Simulation summary

| Compound | Space group | System | Functional | Surface energy [J/m²] |
|---|---|---|---|---|
| Fe7Al | R-3m | (01-12) surface | r2SCAN | 2.36 |